Simulation summary

Within r2SCAN, Sr<sub>2</sub>HfSnO<sub>6</sub> (space group C2/m) is found to have a minimum optical phonon frequency ω<sub>min</sub> at the Γ point (imaginary modes negative) of 66.66 cm^-1, a direction-averaged optical dielectric constant of 3.931 and an isotropically averaged refractive index n(λ → ∞) of 1.983.